Calculated properties

Within r2SCAN meta-GGA, trigonal Y₂ScZrO₅N [P31m] is found to have a net magnetization of 0.00 μ_B/atom.

Within r2SCAN meta-GGA, hexagonal Co₂ZnSi [P6̄m2] is found to have a mass per unit volume of 7.64 g cm⁻³, an energy relative to competing phases of 160 meV per atom, an atomization energy per atom of 4.01 eV atom⁻¹ and an electronic density of states at the Fermi level N(E_F) of 0.48 per eV per atom.

orthorhombic Li₂Se [Pnma] was studied in r2SCAN meta-GGA, where its compression modulus equals 35 GPa.

Within r2SCAN meta-GGA, monoclinic AuGeN [C2/m] is found to have a mass per unit volume of 10.35 g cm⁻³, an energy relative to competing phases of 58 meV per atom, an atomization energy per atom of 4.07 eV atom⁻¹ and an electronic density of states at the Fermi level N(E_F) of 0.13 per eV per atom.

ScW7 [Im-3m] was studied in r2SCAN meta-GGA, where its mean atomic volume equals 16.2 A^3/atom.

monoclinic Y₂Zr₄O₁₁ [C2/m] was studied in HSE06 hybrid DFT, where its calculated energy band gap equals 5.12 eV.

Within r2SCAN meta-GGA, orthorhombic BaNi₂Cu₂Au₂ZnSn₂ [Imm2] is found to have a net magnetization of 0.00 μ_B/atom.

TiSn2As4 [P3m1] was studied in r²SCAN+rVV10, where its mean atomic volume equals 21.6 A^3/atom.

The (312) surface plane of tetragonal HgIn₂SnAs₄ [I4̄2m] was studied in r²SCAN+rVV10, where its surface energy equals 0.73 J/m2.

The (116) surface plane of tetragonal Mn₄RuIr₂Ga [I4̄m2] was studied in r2SCAN meta-GGA, where its surface energy equals 1.96 J/m2.

monoclinic K₅Ag₆TbCu₂F₃₂ [P2] (U: 5, valence: 3) was studied in r²SCAN+U, with Tb³⁺ and U = 5 eV, where its position of the highest occupied 4f level (r2SCAN+U) equals 0.1 eV and its position of the lowest unoccupied 4f level (r2SCAN+U) equals 6.2 eV.

triclinic PmTaBr₈ [P1̄] was studied in r²SCAN+rVV10, where its mass per unit volume equals 4.99 g cm⁻³ and its energy relative to competing phases equals 26 meV per atom.